[r2SCAN] CuSn(PO4)2 [P21/m]: bulk over shear modulus = 0.96, longitudinal sound speed = 4.54 km/s, transverse sound speed = 3.00 km/s, mean sound speed = 3.28 km/s, Debye temperature = 426 K, minimum lattice thermal conductivity = 1.1 W/(m K)
[r2SCAN] PdGaF₆ [P1̄]: bulk over shear modulus = 1.31, longitudinal sound speed = 4.25 km/s, transverse sound speed = 2.61 km/s, mean sound speed = 2.88 km/s, Debye temperature = 375 K, minimum lattice thermal conductivity = 1.0 W/(m K)
[r2SCAN+rVV10] C₂H₃KN₈O₂ [P1̄]: bulk over shear modulus = 2.03, longitudinal sound speed = 4.62 km/s, transverse sound speed = 2.52 km/s, mean sound speed = 2.81 km/s, Debye temperature = 380 K, minimum lattice thermal conductivity = 1.1 W/(m K)
[r2SCAN] La₂MgPt₃Ga₄ [P4̄m2] (remark: metallic, and in good metals electrons carry most of the heat): bulk over shear modulus = 3.35, longitudinal sound speed = 3.96 km/s, transverse sound speed = 1.83 km/s, mean sound speed = 2.06 km/s, Debye temperature = 226 K, minimum lattice thermal conductivity = 0.57 W/(m K)
[r2SCAN+U] Sr₈Cr₃RuO₁₆ [I422]: bulk over shear modulus = 1.69, longitudinal sound speed = 6.68 km/s, transverse sound speed = 3.84 km/s, mean sound speed = 4.26 km/s, Debye temperature = 537 K, minimum lattice thermal conductivity = 1.4 W/(m K)
[r2SCAN] La₂ZnGa₇ [P4̄m2] (remark: metallic, and in good metals electrons carry most of the heat): bulk over shear modulus = 2.13, longitudinal sound speed = 4.23 km/s, transverse sound speed = 2.27 km/s, mean sound speed = 2.54 km/s, Debye temperature = 278 K, minimum lattice thermal conductivity = 0.66 W/(m K)
[r2SCAN] NiZn₂Al [P6₃/mmc] (remark: metallic, and in good metals electrons carry most of the heat): bulk over shear modulus = 1.94, longitudinal sound speed = 5.63 km/s, transverse sound speed = 3.11 km/s, mean sound speed = 3.47 km/s, Debye temperature = 433 K, minimum lattice thermal conductivity = 1.2 W/(m K)
[r2SCAN+U] CuMg₃₀FeO₃₂ [P4/mmm]: bulk over shear modulus = 1.36, longitudinal sound speed = 9.35 km/s, transverse sound speed = 5.69 km/s, mean sound speed = 6.29 km/s, Debye temperature = 890 K, minimum lattice thermal conductivity = 2.6 W/(m K)
[r2SCAN] Ba2CoIrGa6 [R-3m] (remark: metallic, and in good metals electrons carry most of the heat): bulk over shear modulus = 2.37, longitudinal sound speed = 4.15 km/s, transverse sound speed = 2.16 km/s, mean sound speed = 2.41 km/s, Debye temperature = 259 K, minimum lattice thermal conductivity = 0.61 W/(m K)
[r2SCAN] Pd₃Pt₃Cu₂ [Pmmm] (remark: metallic, and in good metals electrons carry most of the heat): bulk over shear modulus = 3.33, longitudinal sound speed = 4.44 km/s, transverse sound speed = 2.06 km/s, mean sound speed = 2.32 km/s, Debye temperature = 284 K, minimum lattice thermal conductivity = 0.81 W/(m K)
[r2SCAN+rVV10] Ba2BiGeS5 [Cmc21] (remark: metallic, and in good metals electrons carry most of the heat): bulk over shear modulus = 1.96, longitudinal sound speed = 3.86 km/s, transverse sound speed = 2.13 km/s, mean sound speed = 2.37 km/s, Debye temperature = 236 K, minimum lattice thermal conductivity = 0.50 W/(m K)
[r2SCAN] SrNiAl₃ [Pnma] (remark: metallic, and in good metals electrons carry most of the heat): bulk over shear modulus = 1.53, longitudinal sound speed = 5.78 km/s, transverse sound speed = 3.42 km/s, mean sound speed = 3.78 km/s, Debye temperature = 422 K, minimum lattice thermal conductivity = 0.98 W/(m K)
[r2SCAN+rVV10] Li(O₂)₄ [R3̄m] (remark: metallic, and in good metals electrons carry most of the heat): bulk over shear modulus = 1.65, longitudinal sound speed = 4.42 km/s, transverse sound speed = 2.56 km/s, mean sound speed = 2.84 km/s, Debye temperature = 374 K, minimum lattice thermal conductivity = 1.0 W/(m K)
[r2SCAN] Sr₃Pd₄Sn₂ [C2/m] (remark: metallic, and in good metals electrons carry most of the heat): bulk over shear modulus = 2.71, longitudinal sound speed = 3.69 km/s, transverse sound speed = 1.83 km/s, mean sound speed = 2.06 km/s, Debye temperature = 209 K, minimum lattice thermal conductivity = 0.48 W/(m K)
[r2SCAN+rVV10] C₁₂H₁₂Cu₃N₈ [P1̄]: bulk over shear modulus = 1.70, longitudinal sound speed = 4.27 km/s, transverse sound speed = 2.46 km/s, mean sound speed = 2.73 km/s, Debye temperature = 381 K, minimum lattice thermal conductivity = 1.1 W/(m K)
[r2SCAN] ScRuGa2 [P21/m] (remark: metallic, and in good metals electrons carry most of the heat): bulk over shear modulus = 2.36, longitudinal sound speed = 5.23 km/s, transverse sound speed = 2.72 km/s, mean sound speed = 3.05 km/s, Debye temperature = 357 K, minimum lattice thermal conductivity = 0.92 W/(m K)
[r2SCAN] RhPt₂Zn₅ [I4/mmm] (remark: metallic, and in good metals electrons carry most of the heat): bulk over shear modulus = 2.56, longitudinal sound speed = 4.56 km/s, transverse sound speed = 2.31 km/s, mean sound speed = 2.59 km/s, Debye temperature = 320 K, minimum lattice thermal conductivity = 0.88 W/(m K)
[r2SCAN+U] Ni7UO2(BO4)2(BO3)2 [Pnnm]: bulk over shear modulus = 2.08, longitudinal sound speed = 7.06 km/s, transverse sound speed = 3.82 km/s, mean sound speed = 4.26 km/s, Debye temperature = 598 K, minimum lattice thermal conductivity = 1.8 W/(m K)
[r2SCAN] Ba₂SrF₆ [Immm]: bulk over shear modulus = 2.34, longitudinal sound speed = 4.64 km/s, transverse sound speed = 2.42 km/s, mean sound speed = 2.71 km/s, Debye temperature = 304 K, minimum lattice thermal conductivity = 0.75 W/(m K)
[r2SCAN] Y₈IrZn₂ [C2/m] (remark: metallic, and in good metals electrons carry most of the heat): bulk over shear modulus = 2.52, longitudinal sound speed = 3.80 km/s, transverse sound speed = 1.94 km/s, mean sound speed = 2.17 km/s, Debye temperature = 216 K, minimum lattice thermal conductivity = 0.48 W/(m K)
[r2SCAN] BeP₂ [P2₁/c]: bulk over shear modulus = 1.28, longitudinal sound speed = 8.57 km/s, transverse sound speed = 5.30 km/s, mean sound speed = 5.85 km/s, Debye temperature = 687 K, minimum lattice thermal conductivity = 1.7 W/(m K)
[r2SCAN] HfCoB₃ [Cmcm] (remark: metallic, and in good metals electrons carry most of the heat): bulk over shear modulus = 1.28, longitudinal sound speed = 7.45 km/s, transverse sound speed = 4.61 km/s, mean sound speed = 5.08 km/s, Debye temperature = 726 K, minimum lattice thermal conductivity = 2.1 W/(m K)
[r2SCAN] CePtSn [P-62m] (remark: metallic, and in good metals electrons carry most of the heat): bulk over shear modulus = 2.08, longitudinal sound speed = 3.94 km/s, transverse sound speed = 2.13 km/s, mean sound speed = 2.38 km/s, Debye temperature = 249 K, minimum lattice thermal conductivity = 0.56 W/(m K)
[r2SCAN] Zr₄AlSi [P4/mcc] (remark: metallic, and in good metals electrons carry most of the heat): bulk over shear modulus = 1.60, longitudinal sound speed = 6.09 km/s, transverse sound speed = 3.56 km/s, mean sound speed = 3.95 km/s, Debye temperature = 431 K, minimum lattice thermal conductivity = 0.99 W/(m K)
[r2SCAN+rVV10] AgSn2Te3 [Immm] (remark: metallic, and in good metals electrons carry most of the heat): bulk over shear modulus = 2.45, longitudinal sound speed = 3.45 km/s, transverse sound speed = 1.77 km/s, mean sound speed = 1.99 km/s, Debye temperature = 193 K, minimum lattice thermal conductivity = 0.42 W/(m K)
[r2SCAN] Hf2Ni2Si3 [Cmcm] (remark: metallic, and in good metals electrons carry most of the heat): bulk over shear modulus = 1.77, longitudinal sound speed = 5.84 km/s, transverse sound speed = 3.32 km/s, mean sound speed = 3.69 km/s, Debye temperature = 452 K, minimum lattice thermal conductivity = 1.2 W/(m K)
[r2SCAN] YNb6Sn6 [P6/mmm] (remark: metallic, and in good metals electrons carry most of the heat): bulk over shear modulus = 1.54, longitudinal sound speed = 5.37 km/s, transverse sound speed = 3.16 km/s, mean sound speed = 3.50 km/s, Debye temperature = 376 K, minimum lattice thermal conductivity = 0.84 W/(m K)
[r2SCAN] CaRh₂In₂ [P4/mbm] (remark: metallic, and in good metals electrons carry most of the heat): bulk over shear modulus = 2.56, longitudinal sound speed = 4.59 km/s, transverse sound speed = 2.33 km/s, mean sound speed = 2.61 km/s, Debye temperature = 291 K, minimum lattice thermal conductivity = 0.72 W/(m K)
[r2SCAN] ScZr₄Pt₅Sn₅ [R3m] (remark: metallic, and in good metals electrons carry most of the heat): bulk over shear modulus = 2.34, longitudinal sound speed = 4.65 km/s, transverse sound speed = 2.43 km/s, mean sound speed = 2.72 km/s, Debye temperature = 290 K, minimum lattice thermal conductivity = 0.68 W/(m K)
[r2SCAN] HfZr2Ni4Bi2Sb2 [I-42m]: bulk over shear modulus = 1.75, longitudinal sound speed = 4.62 km/s, transverse sound speed = 2.63 km/s, mean sound speed = 2.93 km/s, Debye temperature = 318 K, minimum lattice thermal conductivity = 0.73 W/(m K)
[r2SCAN+rVV10] Sr₄P₂Te [Fd3̄m]: bulk over shear modulus = 5.61, longitudinal sound speed = 3.52 km/s, transverse sound speed = 1.34 km/s, mean sound speed = 1.52 km/s, Debye temperature = 133 K, minimum lattice thermal conductivity = 0.30 W/(m K)
[r2SCAN] Ba₂MgPt₂ [Immm] (remark: metallic, and in good metals electrons carry most of the heat): bulk over shear modulus = 2.40, longitudinal sound speed = 2.81 km/s, transverse sound speed = 1.46 km/s, mean sound speed = 1.63 km/s, Debye temperature = 161 K, minimum lattice thermal conductivity = 0.35 W/(m K)